## NdHg(110)/NaI(100) contact
r2SCAN+rVV10 with HSE06 band edges results
remark: this method failed a lab check: a barrier's change between two metals on one substrate; 4f levels left out
electron Schottky barrier: 1.03 eV
hole Schottky barrier: 3.44 eV